r²SCAN+rVV10 run on a Si dangling bond (backed by two Si and one Ge) near the interface of HfO2/SiO2 on Si0.5Ge0.5(001) strained to Si, 0.6 Å into the Si0.5Ge0.5 from interface 4, the lower (001) face of Si0.5Ge0.5 against SiO2, total charge 0, reaction: Si• + H2 → Si-H + H (remark: one path at one site in one model; the released atom ends up bonded, not free; the same calculation in HSE06 missed its lab check) finished: forward energy barrier = 0.98 eV
HISS run on O-vacancy defect close to the Al2O3-on-GaAs(001) interface (GaAs termination: Ga), 0.1 Å into the amorphous Al2O3 from interface 1, the upper cation-terminated (001) face of GaAs against Al2O3, total charge 0, reaction: the O vacancy + H2 → 2 H on its cations (remark: one path at one site in one model; not checked against measurements) finished: forward energy barrier = 0.22 eV, reverse activation energy = 1.58 eV, ΔE_rxn = -1.35 eV
DFT-r2SCAN run on threefold-coordinated Si atom with one dangling bond and three C neighbours, near the interface between Al2O3 and 4H-SiC(0001), 0.9 Å into the 4H-SiC from interface 1, the Si face, (0001), of 4H-SiC against Al2O3, total charge +1, reaction: Si-H + H on an anion → bare Si + H2 (remark: one path at one site in one model; the H2 is bound to the site; a doubtful saddle; no saddle lies above both ends; the same calculation in HSE06 missed its lab check) finished: forward energy barrier = 1.18 eV
HISS run on O₂Si-back-bonded Si dangling bond near the SiO2/Si(110) interface, 1.4 Å into the amorphous SiO2 from interface 1, total charge 0, reaction: Si• + HF → Si-F + H (remark: one path at one site in one model; the released atom ends up bonded, not free; more than one step, with one saddle converged; not checked against measurements) finished: forward energy barrier = 0.30 eV, reverse activation energy = 1.46 eV
HISS run on near-interface oxygen vacancy in a-HfO2/a-SiO2, 2.7 Å into the amorphous HfO2 from interface 1, total charge +2, reaction: H in the O vacancy + H on a nearby anion → the vacancy + H2 (remark: one path at one site in one model; not checked against measurements) finished: forward energy barrier = 1.42 eV, reverse activation energy = 0.28 eV, ΔE_rxn = 1.14 eV
r²SCAN+rVV10 run on regular Ga-O bond near the a-HfO2/a-InGaZnO4 interface, 1.4 Å into the amorphous InGaZnO4 from interface 2, total charge 0, reaction: among the atoms of Ga-O + H2, a step that breaks Ga-O and H-H and forms Ga-O, In-H, Zn-O and O-H (remark: one path at one site in one model; a more direct path may be much lower; not checked against measurements) finished: forward energy barrier = 0.86 eV, reverse activation energy = 0.98 eV
DFT-r2SCAN run on an N dangling bond (backed by two Si) near the interface of Si3N4 on Si(001), 0.1 Å into the Si from interface 2, total charge 0, reaction: N-H → bare N + H in a nearby bond (remark: one path at one site in one model; not checked against measurements) finished: forward energy barrier = 2.56 eV, reverse activation energy = 0.91 eV, ΔE_rxn = 1.65 eV
DFT-HSE06 run on O-vacancy center near the dielectric/semiconductor interface of HfO2/SiO2/s-Si0.75Ge0.25(001) (strained to Si), 0.3 Å into the Si0.75Ge0.25 from interface 1, the upper (001) face of Si0.75Ge0.25 against SiO2, total charge 0, reaction: Si-Si + HF → Si-F + H-Si (remark: one path at one site in one model; not checked against measurements) finished: forward energy barrier = 1.31 eV, reverse activation energy = 1.76 eV, ΔE_rxn = -0.45 eV
RPBE run on a regular In-O bond near the interface of amorphous SiO2 on amorphous InGaZnO4 (model 2), 0.2 Å into the amorphous SiO2 from interface 2, total charge 0, reaction: In-O + H2O → In-OH + H-O (remark: one path at one site in one model; the bonds that change differ from those named; the reactants have a lower arrangement; not checked against measurements) finished: forward energy barrier = 0.79 eV, ΔE_rxn = 0.42 eV
DFT-r2SCAN run on host-network oxygen near the interface of a-InGaZnO4 covered by a-Al2O3, 0.2 Å into the amorphous InGaZnO4 from interface 1, total charge +1, reaction: O-H → H on another O, sought towards the channel's middle (remark: one path at one site in one model; not checked against measurements) finished: forward energy barrier = 0.11 eV, reverse activation energy = 0.32 eV, ΔE_rxn = -0.21 eV
HISS run on Si dangling bond with three Si back-bonds near the SiO2/Si0.75Ge0.25(001) interface, the Si0.75Ge0.25 strained to Si, 0.8 Å into the Si0.75Ge0.25 from interface 2, total charge +1, reaction: Si-H + H on an anion → bare Si + H2 (remark: one path at one site in one model; the H2 is bound to the site; the reactants have a lower arrangement; the same calculation in HSE06 missed its lab check) finished: forward energy barrier = 0.36 eV, ΔE_rxn = 0.04 eV
HISS run on a regular O atom near the interface of amorphous Al2O3 on amorphous In3GaZn2O8, 0.1 Å into the amorphous In3GaZn2O8 from interface 1, total charge +1, reaction: O-H → H on another O, sought towards the channel's middle (remark: one path at one site in one model; not checked against measurements) finished: forward energy barrier = 0.45 eV, reverse activation energy = 0.89 eV, ΔE_rxn = -0.44 eV
DFT-HSE06 run on an N vacancy near the interface of Si3N4 on the polar faces of GaN, 0.8 Å into the GaN from interface 2, the N face, (000-1), of GaN against Si3N4, total charge +2, reaction: H in the N vacancy → the vacancy + H on a nearby anion (remark: one path at one site in one model; not checked against measurements) finished: forward energy barrier = 1.85 eV, reverse activation energy = 3.59 eV, ΔE_rxn = -1.73 eV
r²SCAN+rVV10 run on twofold-coordinated N with a dangling bond (bonded to two Si) near Si3N4/Al0.25Ga0.75N interfaces on polar Al0.25Ga0.75N faces, 5.2 Å into the amorphous Si3N4 from interface 1, the metal face, (0001), of Al0.25Ga0.75N against Si3N4, total charge 0, reaction: N• + H2 → N-H + H (remark: one path at one site in one model; not checked against measurements) finished: forward energy barrier = 0.63 eV, reverse activation energy = 0.73 eV, ΔE_rxn = -0.10 eV
HISS run on dangling bond on a silicon atom with two Si and one O nearest neighbors, in the vicinity of the HfO2/Si(001) interface, 0.6 Å into the Si from interface 2, the lower (001) face of Si against HfO2, total charge 0, reaction: Si-H + H′2 → Si-H′ + HH′ (remark: one path at one site in one model; the reactants have a lower arrangement; the same calculation in HSE06 missed its lab check) finished: forward energy barrier = 1.84 eV
RPBE run on near-interface As dangling bond backed by Al, Ga and In (one each) in an Al2O3 on As-terminated In0.5Ga0.5As(001) stack, 1.0 Å into the In0.5Ga0.5As from interface 2, the lower As-terminated (001) face of In0.5Ga0.5As against Al2O3, total charge 0, reaction: As-H + HF → As-F + H2 (remark: one path at one site in one model; an end point may not be fully relaxed; more than one step, with one saddle converged; the path dips below its start; not checked against measurements) finished: forward energy barrier = 0.88 eV
HISS run on O vacancy near the interface of a HfO2 and SiO2 bilayer on Si(001), HfO2 outermost, 4.5 Å into the amorphous HfO2 from interface 2, the first interface of SiO2 with HfO2, total charge +1, reaction: H in the O vacancy → the vacancy + H on a nearby anion (remark: one path at one site in one model; not checked against measurements) finished: forward energy barrier = 2.18 eV, reverse activation energy = 0.70 eV, ΔE_rxn = 1.48 eV
DFT-HSE06 run on Ga DB backed by three N atoms near the GaN(0001)/Al2SiO5 interface, 0.9 Å into the GaN from interface 1, the Ga face, (0001), of GaN against Al2SiO5, total charge 0, reaction: Ga• + HF → Ga-F + H (remark: one path at one site in one model; not checked against measurements) finished: forward energy barrier = 0.15 eV, reverse activation energy = 0.58 eV, ΔE_rxn = -0.43 eV
DFT-HSE06 run on (001) silicon with a Si2N2O overlayer, Si dangling bond (backed by three Si, a centre of the Pb family) near the interface, 0.8 Å into the Si from interface 1, total charge 0, reaction: Si• + H2 → Si-H + H (remark: one path at one site in one model; the released atom ends up bonded, not free; an end point may not be fully relaxed; this method missed its lab check) finished: forward energy barrier = 0.96 eV
DFT-r2SCAN run on N3≡Ga• dangling bond near the SiO2/GaN polar-face interfaces, 0.7 Å into the GaN from interface 1, the Ga face, (0001), of GaN against SiO2, total charge 0, reaction: Ga-H + H2O → Ga-OH + H2 (remark: one path at one site in one model; an end point may not be fully relaxed; more than one step, with one saddle converged; not checked against measurements) finished: forward energy barrier = 2.66 eV
DFT-r2SCAN run on germanium dangling bond with three oxygen neighbors close to the interface of nitrided GeO2 with Ge(001), 5.1 Å into the amorphous GeO2 from interface 1, total charge 0, reaction: Ge• + H2 → Ge-H + H (remark: one path at one site in one model; a doubtful saddle; no saddle lies above both ends; not checked against measurements) finished: forward energy barrier = 0.97 eV
DFT-r2SCAN run on near-interface oxygen vacancy in a-ZrO2/a-SiO2, 1.2 Å into the amorphous ZrO2 from interface 1, total charge +2, reaction: H in the O vacancy + H on a nearby anion → the vacancy + H2 (remark: one path at one site in one model; an end point may not be fully relaxed; not checked against measurements) finished: forward energy barrier = 0.48 eV, reverse activation energy = 1.15 eV, ΔE_rxn = -0.67 eV
HISS run on near-interface V_O for SiO2 on the polar c-plane faces of 4H-SiC, 3.1 Å into the amorphous SiO2 from interface 1, the Si face, (0001), of 4H-SiC against SiO2, total charge 0, reaction: Si-Si + H2 → Si-H + H-Si (remark: one path at one site in one model; not checked against measurements) finished: forward energy barrier = 1.93 eV, reverse activation energy = 2.81 eV, ΔE_rxn = -0.89 eV
DFT-r2SCAN run on near-interface oxygen vacancy in a-HfO2/a-In3GaZn2O8, 6.4 Å into the amorphous In3GaZn2O8 from interface 1, total charge +2, reaction: H in the O vacancy + H on a nearby anion → the vacancy + H2 (remark: one path at one site in one model; an end point may not be fully relaxed; the reactants have a lower arrangement; not checked against measurements) finished: forward energy barrier = 1.33 eV, ΔE_rxn = 0.59 eV
DFT-r2SCAN run on a Si dangling bond (backed by two N and one O) near the interface of Si4O5N2 on Si(001), 4.1 Å into the amorphous Si4O5N2 from interface 1, total charge 0, reaction: Si-Cl + H2O → Si-OH + HCl (remark: one path at one site in one model; an end point may not be fully relaxed; the path dips below its start; not checked against measurements) finished: forward energy barrier = 0.72 eV, ΔE_rxn = -0.07 eV
HISS run on O vacancy near the interface of a Hf0.5Zr0.5O2 and SiO2 bilayer on Si(001), Hf0.5Zr0.5O2 outermost, 1.7 Å into the amorphous Hf0.5Zr0.5O2 from interface 2, the first interface of SiO2 with Hf0.5Zr0.5O2, total charge +1, reaction: H in the O vacancy → the vacancy + H on a nearby anion (remark: one path at one site in one model; not checked against measurements) finished: forward energy barrier = 2.19 eV, reverse activation energy = 0.39 eV, ΔE_rxn = 1.80 eV
DFT-r2SCAN run on regular silicon-silicon bond near the interface of SiO2 on Si0.5Ge0.5(001) biaxially strained to match silicon, 1.6 Å into the Si0.5Ge0.5 from interface 1, total charge 0, reaction: among the atoms of Si-Si + H2O, a step that breaks Si-Si and O-H and forms Si-O, Si-H and Si-O (remark: one path at one site in one model; a more direct path may be much lower; not checked against measurements) finished: forward energy barrier = 2.43 eV, reverse activation energy = 2.16 eV
DFT-HSE06 run on near-interface oxygen vacancy in a-HfO2/a-InGa3Zn2O8, 1.4 Å into the amorphous InGa3Zn2O8 from interface 1, total charge +1, reaction: H in the O vacancy → the vacancy + H on a nearby anion (remark: one path at one site in one model; not checked against measurements) finished: forward energy barrier = 0.74 eV, reverse activation energy = 1.36 eV, ΔE_rxn = -0.62 eV